| Formula | Space group | Case | Theory | Remark | Result |
|---|---|---|---|---|---|
| Ti2AlC | P63/mmc | F migration by the interstitial mechanism, in the fastest direction, within the (001) plane | r2SCAN+rVV10 + harmonic transition-state theory on rescaled r2SCAN geometries and vibrations | not checked against measurements; one saddle of the network is mostly a move of host atoms, with an assumed prefactor | log₁₀ D (D in m²/s) at 100 °C -19.7; log₁₀ D (D in m²/s) at 400 °C -13.7; log₁₀ D (D in m²/s) at 800 °C -10.9; activation energy for diffusion from the Arrhenius slope at 400 °C 1.00 eV; log10 of the diffusion pre-exponential factor D_0 (m²/s) at 400 °C -6.3 |
| 4H-SiC (P63mc) doped with thallium to 3.0×10²¹ cm⁻³ (6.25% of the carbon sites) | - | r2SCAN cell dimensions of the dopant-free crystal, periodic neutral dopants, h site 4-fold coordinated by Si, local point group 3m, spin-orbit effects excluded | r2SCAN | not checked against measurements; the structure may be peculiar to so small a cell; another form is close in energy, and other methods may prefer it | theoretical mean energy of the third-lowest impurity band in the gap (above the valence band edge) 2.54 eV; theoretical bottom of the third-lowest impurity band in the gap (above the valence band edge) 2.07 eV; theoretical top of the third-lowest impurity band in the gap (above the valence band edge) 3.24 eV; filling of the third-lowest impurity band in the gap 50 %; share on Tl of the third-lowest impurity band in the gap 29 %; share on Tl's neighbors of the third-lowest impurity band in the gap 25 % |
| hexagonal TaN (tantalum mononitride) | P-6m2 | freestanding 1.3-nm-thick (0001)-oriented thin film, 9 atomic planes, Ta termination on each side, ordered N adsorption on the top surface at 6.7 atoms nm⁻² | RPBE on rescaled r2SCAN geometries | this method missed its lab check on elements' work functions | average work function of the top and bottom surfaces 5.18 eV |
| Ge-doped AlAs (F-43m, 3.4×10²⁰ cm⁻³, 1.56% of As sites substituted) | - | neutral dopant in a -43m configuration, repeated periodically, cell clamped at the dopant-free r2SCAN lattice | r2SCAN | not checked against measurements | average Ge nearest-neighbor distance 2.442 Å; displacement of the Ge atom from its ideal lattice site 0.00 Å; average first-shell distance around the replaced atom in the undoped lattice 2.459 Å |
| antipolar orthorhombic Hf0.5Zr0.5O2 (space group Pbca) in which lanthanum and cerium substitute for 6.25% and 3.12% of the cations, respectively, and 1.56% of the oxygen sites are left empty to compensate | - | zero stress, one Zr15Hf14La2CeO63 special quasirandom structure (SQS) | r2SCAN+rVV10 | - | effective coordination of Ce atoms 6.8; average bond distance of Ce to its bonded neighbors 2.275 Å; effective coordination of O atoms 3.3; average bond distance of O to its bonded neighbors 2.148 Å |
| Ti-doped m-Hf0.5Zr0.5O2 (P21/c), 12.5 cat% Ti | - | epitaxially strained to the (111) plane of the polar phase at -2% biaxial strain, in its own lowest-energy orientation, single Hf14Zr14Ti4O64 SQS | r2SCAN | not checked against measurements; the monoclinic phase is strongly distorted | direction-averaged clamped-strain static permittivity 25.6; clamped static ε_⊥, with the long axis at approx. 55° and the twofold axis at approx. 55° to the film normal and the normal within its acute angle 24.7; average high-frequency dielectric constant ε_∞ 4.90; minimum principal value of the static relative permittivity tensor at fixed strain 16.9; middle principal static relative permittivity at fixed strain 26.2; highest principal component of the static clamped-strain permittivity 33.8 |
| I-adsorbed Si(100) (θ = 5.1 I/nm², clean starting surface: p(2×2), buckled dimers) | - | removal of one surface atom as SiI2(g), 1.18 nm² slab cell | RPBE//r2SCAN+rVV10 | not checked against measurements; an upper bound | removal energy at the easiest site found, with any ligands taken from the surface 3.57 eV |
| Si0.5Ge0.5(100)-(2×1) with the dangling bond of every dimer atom saturated by one H | - | In atom (in Cl3In; bonded to 3 Cl, and to Ge of the surface) of reacted InCl3 (inserted into a surface Ge-Si bond), 0.82 nm⁻² coverage | PBEsol ΔSCF on r2SCAN+rVV10 geometries | not checked against measurements; one random arrangement of the alloy; other products may be lower | XPS chemical shift of In 3d5/2 vs. In bonded to 3 Cl in InCl3(g) -3.72 eV |
| near-interface V_O plus S for Al2O3 on As-terminated In0.5Ga0.5As(001) | - | located 1.0 Å into the amorphous Al2O3 film from interface 1, the upper As-terminated (001) In0.5Ga0.5As surface | HSE06 | one site in one model; includes a wider rearrangement of the stack; not checked against measurements | binding energy with respect to atomic S (positive = exothermic binding), q = 0 → 0 4.07 eV; energy released on binding a free S atom when E_F lies at the top of the In0.5Ga0.5As valence band 4.07 eV; energy released on binding a free S atom with the Fermi level in the middle of the In0.5Ga0.5As band gap 4.07 eV; E_bind(S) (isolated-atom reference, exothermic positive, E_F = E_CBM of In0.5Ga0.5As) 4.07 eV |
| monoclinic hafnium dioxide | - | O-site Br (Br_O), charge +2, spin 1/2, on the O site with 3 Hf at a mean 2.08 Å, about C1 symmetry, nucleus: Hf with 7 O at 2.06 to 2.31 Å and 1 Br at 2.86 Å, 2.17 Å from the atom with the most spin | HSE06 | this charge is never the stable one; the isotropic part lacks core polarization | A_iso(¹⁷⁷Hf) -11.9 MHz; ¹⁷⁷Hf dipolar HFC A_dip (A∥ = A_iso + 2A_dip) -0.47 MHz |
| 4H-carborundum | - | C-site B next to Si-site As (B_C–As_Si), 4H polytype, charge +1, spin 1/2, on the quasi-cubic site of C and the quasi-cubic site of Si, about C1 symmetry, nucleus: Si with 3 C at 1.87 to 1.90 Å and 1 B at 2.00 Å, 2.0 Å from the atom with the most spin | PBEsol on HSE06 geometries | probably depends on the cell's size; the isotropic part lacks core polarization | isotropic hyperfine interaction with the ²⁹Si nucleus -7.51 MHz; axial component b of the ²⁹Si hyperfine tensor (A∥ = a + 2b) -9.78 MHz |
| CuI* decomposition into Cu* + I* on aluminum-terminated θ-CuAl2(001) with 3.4 CH3CH(CH2)CH3 per nm² already adsorbed | - | slab cell with a surface area of 1.46 nm² | harmonic transition-state theory on RPBE//rev-vdW-DF2 | the surface itself rearranges; DFT didn't follow the whole path | log₁₀ of the forward rate constant k_f (s⁻¹) at 200 °C 9.1; log₁₀ of the forward rate constant k_f (s⁻¹) at 300 °C 9.7; log₁₀ of the forward rate constant k_f (s⁻¹) at 400 °C 10.1; log10 of the site-normalized backward rate constant in s⁻¹ at unit coverages, 300 °C 6.3; log10 γ (reaction probability per gas-phase collision with the surface, no blocking by the layer, 300 °C) 0.0 |
| baddeleyite (zirconium oxide) | - | Zr-site Y (Y_Zr), charge +1, spin 1, about C1 symmetry, nucleus: O with 2 Zr at 2.01 to 2.14 Å and 1 Y at 2.17 Å, 2.83 Å from the atom with the most spin | HSE06 | a lower, rearranged state exists | isotropic hyperfine interaction with the oxygen-17 nucleus -3.54 MHz; axial component of the ¹⁷O hyperfine tensor, (A∥ − A_iso)/2 -2.86 MHz; nuclear quadrupole coupling constant of ¹⁷O -0.77 MHz; asymmetry parameter of the electric-field-gradient (EFG) tensor 0.54; spin density integrated over the atom's Voronoi cell 0.036 electrons; site-projected net spin of s character (PAW sphere) 0.001 electrons |
| clean rutile GeO2 (110) surface | - | ordered monolayer of C6H6O (R-OH → RO* + H*, R = phenyl, H* on a surface anion), 2.8 molecules/nm², 1 per cell | BEEF-vdW on rev-vdW-DF2 geometries | not checked against measurements; sensitive to the slab's thickness | energy of reaction per attached molecule starting from the unfunctionalised substrate and the gas (negative if downhill) -1.25 eV |
| amorphous indium gallium zinc oxide with an atomic ratio of In:Ga:Zn = 2:3:1 | - | O atom (bonded to 2 Ga and 1 Zn; 2.60 Å from the defect) at interstitial H (charge -1; as H on metal; nearest metals Ga at 1.6 Å, Ga at 2.3 Å, Ga at 2.5 Å, Ga at 2.7 Å and Ga at 3.0 Å) | HSE06 on r2SCAN geometries | such values missed their lab check; a learned potential made the glass; usually not the lowest form at this charge | ¹⁷O NMR quadrupolar coupling parameter C_Q 4.83 MHz |
| trigonal Nb2N (niobium subnitride) | P-31m | Y diffusion by exchange with a vacancy, occupying the Nb lattice site, associated with a missing Nb atom | PBEsol on r2SCAN geometries | the same calculation in r2SCAN missed its lab check | activation energy of diffusion at a fixed vacancy concentration 3.28 eV |
| indium gallium oxide (amorphous, 1 In per 5 Ga) | - | O atom (bonded to 1 In and 2 Ga; 2.55 Å from the defect) at an O vacancy with one H 2.8 Å away (charge -1; as H on metal; the missing O was bonded to 3 Ga; the metals nearest to the vacant site are Ga at 1.5 Å, Ga at 1.7 Å, Ga at 2.2 Å, Ga at 3.2 Å and Ga at 3.3 Å) | LAK on r2SCAN geometries | such values missed their lab check; a learned potential made the glass; metals trap two of the electrons, and in HSE06 such forms are almost never as stable as charge +1 | ¹⁷O NMR quadrupolar coupling parameter C_Q -4.77 MHz |
| cubic Ag (elemental silver) | Fm-3m | freestanding 1.19-nm-thick (111)-oriented thin film, 5-atomic-layer slab, ordered Cl adsorption on the top side at a coverage of 6.9 × 10¹⁴ atoms/cm² | RPBE on rescaled r2SCAN geometries | this method missed its lab check on elements' work functions | average work function of the top and bottom surfaces 5.09 eV |
| amorphous SiO2 with 4.1 OH per nm² | - | etch step (*O)3Si(OH) + HF(g) → (*O)3SiF + H2O(g) (HF replacing OH), at a site where one Si atom starts bonded to O at 1.60, O at 1.63, O at 1.64, O at 1.64 Å, 1.45 nm² cell | rev-vdW-DF2//r2SCAN+rVV10 | r2SCAN+rVV10 missed its lab check on barriers; one patch of a glass that a learned potential made; one site of one small amorphous model; the surface is metastable, as it has a lower form | E(TS) − E(adsorbed state) 1.24 eV |
| diffusion of nitrogen along the Σ3 (111)[1-10] symmetrical tilt grain boundary in body-centered cubic molybdenum | - | - | r2SCAN | this method missed its lab check | segregation energy relative to the most stable site in bulk Mo (negative = favourable) -2.46 eV |
| clean Rh(111) | - | C atom (in C5H4; bonded to 2 C, and to 3 Rh of the surface) of the adsorbed product of the step C5H5* → C5H4* + H* (earlier: Cp is adsorbed alone), 1.01 nm⁻² coverage | r2SCAN ΔSCF on r2SCAN+rVV10 geometries | its lab check passed, but had no case like this; the product may have lower forms | E_B(C 1s) (E_F = 0, calibrated to one experimental line) 283.78 eV |
| amorphous indium gallium zinc oxide with an atomic ratio of In:Ga:Zn = 2:1:3 | - | O atom (bonded to 1 In and 2 Zn; 3.70 Å from the defect) at an O vacancy (charge +2; the missing O was bonded to 1 In and 3 Zn; nearest metals Zn at 1.9 Å, Zn at 2.1 Å, In at 2.5 Å, Zn at 2.6 Å and Zn at 3.1 Å) | r2SCAN | not checked against measurements; a learned potential made the glass; without the cell's charged background, about 0.2 eV higher per unit of positive charge; with the core hole its sign may differ | initial-state contribution to the O 1s binding energy shift from the average over O atoms in the defect-free film -0.23 eV; O 1s binding energy shift without final-state effects, relative to the same atom in the absence of the defect -0.34 eV |
| H_i in a-In-Ga-Mg-O (In:Ga:Mg = 1:1:1) | - | site average, O bonded to 3×In + 1×Ga | r2SCAN | a learned potential made the glass; not checked against measurements | relative site energy versus the average O site (q = +1) 0.22 eV |
| reaction Ti(CH3)Cl3* → Ti(CH3)Cl2* + Cl* on Al-terminated γ-TiAl(110) precovered with 6.6 C2H5 per nm² | - | slab cell with a surface area of 1.37 nm² | harmonic transition-state theory on optB88-vdW//rev-vdW-DF2 | the same calculation in rev-vdW-DF2 missed its lab check on clean surfaces' barriers; the barrier may be far too high, as the path may not begin at the reactant's lowest pose; the surface itself rearranges; the layer rearranges into a higher form than its reference, and a lower one may exist; may include a further rebuilding of the surface; the barrier may be far too high, as the top wasn't joined to the reactant; no saddle, as the path falls straight to the products; may be too fast, as any rise to the separated fragments isn't counted | log10 γ (reaction probability per gas-phase collision with the surface, no blocking by the layer, 300 °C) -18.2 |
| indium gallium oxide (amorphous, 3 In per 1 Ga) | - | In atom (bonded to 5 O and 1 H; to 5 O without the defect; 2.09 Å from the defect) at an O vacancy with one H 2.6 Å away (charge -1; as H on metal; the missing O was bonded to 3 In; the metals nearest to the vacant site are In at 1.6 Å, In at 2.2 Å, In at 2.5 Å, In at 2.8 Å and Ga at 3.0 Å) | LAK on r2SCAN geometries | such values missed their lab check, which had only other elements; a learned potential made the glass; it may ionize in a larger cell; metals trap two of the electrons, and in HSE06 such forms are almost never as stable as charge +1 | indium-115 quadrupolar coupling C_Q 200 MHz |
| clean AlN(0001)-2×2 with Al adatoms | - | reaction N2H4(g) → NH2* + NH2* (dissociative adsorption; NH2 goes to the Al adatom and NH2 to the Al rest atom) at an adatom and the nearest rest atom (bare Al and bare Al), 1.00 nm² cell | rev-vdW-DF2//r2SCAN+rVV10 | not checked against measurements; an electron probably moves on adsorption; the surface has already gained unpaired spins | energy of adsorption before reaction, with negative values for bound states -1.81 eV |
| protolytic elimination of HCl from MoO(CH3O)Cl3 + CH3OH to form MoO(CH3O)2Cl2 in the gas phase | - | - | transition-state theory with Eckart tunneling on CCSD(T)//ωB97X-D3(BJ) | the same calculation in ωB97M-V missed its lab check on rates; its basis overbinds saddles with such heavy atoms, so the barrier is probably too low | log10 k at 100 °C (high-pressure limit, k in cm³ molecule⁻¹ s⁻¹) -14.9; log10 k at 200 °C (high-pressure limit, k in cm³ molecule⁻¹ s⁻¹) -14.8; log10 k at 300 °C (high-pressure limit, k in cm³ molecule⁻¹ s⁻¹) -14.7; log10 k at 400 °C (high-pressure limit, k in cm³ molecule⁻¹ s⁻¹) -14.6 |
| free-standing single layer of 1T-SnSe2 with one adsorbed nickel atom | - | - | r2SCAN+rVV10 | at one charge the adatom has sunk in, nearly as a split interstitial; such values missed their lab check | transition level ε(+2/+1) measured from the VBM -0.57 eV; transition level ε(+2/+1) measured down from the CBM 1.67 eV; Fermi-level position of the +2/+1 charge-state transition, with the vacuum level as zero -6.91 eV |
| vacant In site near the interface of Al2O3 with In-terminated InP(001) | - | site 3.5 Å inside InP from interface 1, where the upper (001) face of InP, terminated by cations, meets Al2O3, with 4 P nearest neighbours | HSE06 | one site in one model; one charge is only metastable; the defect moves or rebonds away from this site; includes a wider rearrangement of the stack; this method missed its lab check | defect transition level (0/-1) above E_V of InP 1.46 eV; depth of the (0/-1) level below the InP conduction band minimum -0.14 eV; (0/-1) charge transition level above the a-Al2O3 VBM 3.20 eV; trap depth below the conduction band of amorphous Al2O3, 0/-1 transition 2.23 eV |
| complex of one oxygen vacancy and 2 fluorine atoms near the a-ZrO2/a-Al2O3 interface | - | d_int = 0.1 Å (in a-Al2O3, from interface #1) | HSE06 | one site in one model; this method missed its lab check | isotropic HFCC (17O) of the atom with the largest spin population, charge state +3 -55.6 MHz |
| N on Si's site with added H near the interface of pseudomorphic Si0.75Ge0.25 on Si(001) | - | at a depth of 0.3 Å in the Si from interface 1 | HISS | one site in one model; not checked against measurements | passivation reaction energy E_r (products minus reactants) using H2 molecules as the reference, with the Fermi level halfway between the Si0.75Ge0.25 band edges -0.76 eV |
| sinoite (disilicon dinitride oxide) | - | Si-site P next to N-site C (P_Si–C_N), most favourable atomic arrangement for each defect charge | HSE06 | the pair may not be bound; not checked against measurements | ΔE_f (q = -2, E_F = E_VBM) at a hydrostatic volume change ΔV/V_0 = -1.5% 195 meV; ΔE_f (q = -2, E_F = E_VBM) at a hydrostatic volume change ΔV/V_0 = +1.5% -185 meV; strain-induced shift in formation energy under -2% in-plane biaxial strain on (001), q = -2, E_F = E_VBM 550 meV; strain-induced shift in formation energy under +2% in-plane biaxial strain on (001), q = -2, E_F = E_VBM -498 meV; formation energy relative to the unstrained crystal at -1% strain under [100] uniaxial stress, charge -2, Fermi energy at the valence band edge 65 meV; formation energy relative to the unstrained crystal at +1% strain under [100] uniaxial stress, charge -2, Fermi energy at the valence band edge -75 meV |